r²SCAN predicts that the (010) face of monoclinic copper germanium sulfide (film thickness 16.7 Å) has a γ_surf of 0.5 J/m². GGA-PBEsol predicts that the (110) surface of Fe2Ni (space group I4/mmm) (5.2 Å film) has a γ_surf of 2.8 J/m². GGA-PBEsol predicts that the (11-20) surface of Zn3S2Se (space group P3m1) (5.8 Å film) has a γ_surf of 0.5 J/m². DFT-LDA gives the (11-20) face of K2ClI (space group R-3m) (film thickness 6.8 Å) a γ_surf of 0.3 J/m². PET-OMat-S (machine-learned potential) predicts that the (010) face of hafnium titanate (space group Pc) (film thickness 15.8 Å) has a γ_surf of 0.7 J/m². PBE+D3 gives the (010) face of AlGa2Sb3 (space group Imm2) (film thickness 19.5 Å) (remark: doubtful: it includes the strain energy of another functional's geometry) a γ_surf of 0.6 J/m². rev-vdW-DF2 gives the (100) face of niobium diphosphide (space group C2/m) (film thickness 7.7 Å) a γ_surf of 2.4 J/m². LDA (VWN) predicts that the (111) face of α-chromium metal (film thickness 6.5 Å) (remark: doubtful: it includes the strain energy of another functional's geometry) has a γ_surf of 4.1 J/m². Experiment gives Cr (Im-3m) a mean surface energy of 2.3 J/m² (solid at melting point).